Within r²SCAN+rVV10, Na3BN2 (P42/mnm) is found to have a crystal density of 2.19 g/cm³, an E_hull (compound itself excluded from the hull) of 27 meV/atom and a cohesion energy of 3.86 eV per atom. In experiments on Na3BN2 (monoclinic, P21/c), the density is 2.1 g/cm³.
Within r2SCAN meta-GGA, SrRh2SbAs (I4mm) is found to have a crystal density of 7.53 g/cm³, an E_hull (compound itself excluded from the hull) of 29 meV/atom, a cohesion energy of 4.43 eV per atom and a DOS at EF of 0.60 per eV per atom.
Within r2SCAN meta-GGA, Ba2GaSbO6 (Fm-3m) is found to have a crystal density of 7.13 g/cm³, an E_hull (compound itself excluded from the hull) of -16 meV/atom and a cohesion energy of 5.07 eV per atom.
ZrCd2Pb (P4/mmm) was studied in DFT (PBE), where its crystal density equals 9.47 g/cm³, its E_hull (compound itself excluded from the hull) equals 21 meV/atom, its cohesion energy equals 2.76 eV per atom and its DOS at EF equals 0.51 per eV per atom.
SrCaAuSb (F-43m) was studied in r2SCAN meta-GGA, where its crystal density equals 6.50 g/cm³, its E_hull (compound itself excluded from the hull) equals 50 meV/atom and its cohesion energy equals 3.49 eV per atom.
RhPtSn (Pnma) was studied in r2SCAN meta-GGA, where its crystal density equals 14.01 g/cm³, its E_hull (compound itself excluded from the hull) equals 43 meV/atom, its cohesion energy equals 5.15 eV per atom and its DOS at EF equals 0.53 per eV per atom.
Within r2SCAN meta-GGA, ZrPdAs (Pnma) is found to have a crystal density of 8.79 g/cm³, an E_hull (compound itself excluded from the hull) of 34 meV/atom, a cohesion energy of 5.22 eV per atom and a DOS at EF of 0.46 per eV per atom.
Within r2SCAN meta-GGA, Li6CaMg2O6 (R-3) is found to have a crystal density of 2.75 g/cm³, an E_hull (compound itself excluded from the hull) of 57 meV/atom and a cohesion energy of 4.49 eV per atom.
Ni3MnO6 (R3) was studied in r²SCAN+U, where its crystal density equals 5.85 g/cm³ and its E_hull (compound itself excluded from the hull) equals 20 meV/atom.
ordered Zr0.875Ti0.125O2 (P1) was studied in r2SCAN meta-GGA, where its crystal density equals 5.74 g/cm³ and its cohesion energy equals 7.41 eV per atom.
Within r2SCAN meta-GGA, CaBeSiO4 (I-4) is found to have a crystal density of 2.92 g/cm³, an E_hull (compound itself excluded from the hull) of 25 meV/atom and a cohesion energy of 6.31 eV per atom.
Within r2SCAN meta-GGA, LuO (Fm-3m) is found to have a crystal density of 12.35 g/cm³, a cohesion energy of 6.42 eV per atom and a DOS at EF of 0.363 per eV per atom.
NiCo2TeO6 (R-3) was studied in r²SCAN+U, where its crystal density equals 6.08 g/cm³ and its E_hull (compound itself excluded from the hull) equals 42 meV/atom.
SrPd3H2 (R-3m) was studied in r2SCAN meta-GGA, where its crystal density equals 7.96 g/cm³, its cohesion energy equals 3.55 eV per atom and its DOS at EF equals 0.12 per eV per atom.
KMgRhF6 (F-43m) was studied in rev-vdW-DF2, where its crystal density equals 3.67 g/cm³ and its E_hull (compound itself excluded from the hull) equals 39 meV/atom.
Tl2TiO3 (P-1) was studied in r2SCAN meta-GGA, where its crystal density equals 7.29 g/cm³, its E_hull (compound itself excluded from the hull) equals 33 meV/atom and its cohesion energy equals 4.94 eV per atom.